{"compound": "fluorinated α-Al₂O₃(0001) (5.1 terminal + 5.1 bridging F nm⁻²)", "system": "recoil ejection of AlF from the surface, 33.07 eV recoil along the outward surface normal applied to AlF as a unit, bridging ligands included, 5 Al-O and 2 F-Al surface bonds, Al 3.24 Å beneath the topmost atom, 1.37 nm² supercell, T = 0 K, single MD trajectory, fragment taken as the kicked atoms with any ligands carried along, less any that detached", "method": "r²SCAN molecular dynamics", "force pulling the departing fragment back at t = 124.87 fs [eV/Å]": -0.58, "force pulling the departing fragment back at t = 152.17 fs [eV/Å]": -0.09}
{"compound": "fluorine-modified monoclinic HfO₂(1̄11) (formerly bare, O substituted by 2 F, 1.5 per nm²)", "system": "recoil ejection of HfF from the surface, 25.41 eV recoil along the outward surface normal applied to HfF as a unit, bridging ligands included, 6 Hf-O and 1 F-Hf surface bonds, Hf 1.93 Å beneath the topmost atom, 1.31 nm² supercell, T = 0 K, single MD trajectory, fragment taken as the kicked atoms with any ligands carried along, less any that detached", "method": "r²SCAN molecular dynamics", "force pulling the departing fragment back at t = 90.25 fs [eV/Å]": 2.93, "force pulling the departing fragment back at t = 108.13 fs [eV/Å]": 5.88, "force pulling the departing fragment back at t = 130.89 fs [eV/Å]": -0.15, "force pulling the departing fragment back at t = 155.18 fs [eV/Å]": 0.24, "force pulling the departing fragment back at t = 177.11 fs [eV/Å]": 4.13, "force pulling the departing fragment back at t = 205.31 fs [eV/Å]": -0.62}
{"compound": "a-InGaZnO₄, initially bare, after adding HCl at 12.0 nm⁻²", "system": "recoil ejection of Ga(OH2) from the surface, Ga(OH₂) launched outward along the surface normal with 20.41 eV, all its atoms at one velocity, 4 Ga-O surface bonds, Ga 6.90 Å below the highest atom, 1.16 nm² cell at 0 K, single run, the outgoing fragment being the kicked atoms with any ligands still hanging on, minus any that broke away", "method": "r²SCAN molecular dynamics", "remark": "may be off, as the trajectory didn't conserve energy well; a learned potential made the glass", "force pulling the departing fragment back at t = 194.66 fs [eV/Å]": 0.59, "force pulling the departing fragment back at t = 209.63 fs [eV/Å]": 2.85, "force pulling the departing fragment back at t = 227.03 fs [eV/Å]": -0.08, "force pulling the departing fragment back at t = 244.05 fs [eV/Å]": 1.09, "force pulling the departing fragment back at t = 261.06 fs [eV/Å]": 1.68}
{"compound": "(111)-oriented aluminum with 10.9 × 10¹⁴ chlorine atoms/cm² added to its bare surface", "system": "recoil ejection of AlCl2 from the surface, AlCl₂ launched outward along the surface normal with 3.154 eV, all its atoms at one velocity, 2 Al-Cl surface bonds, Al 1.96 Å below the highest atom, 0.83 nm² cell at 0 K, single run, the outgoing fragment being the kicked atoms with any ligands still hanging on, minus any that broke away", "method": "r²SCAN molecular dynamics", "force pulling the departing fragment back at t = 666.4 fs [eV/Å]": -0.29}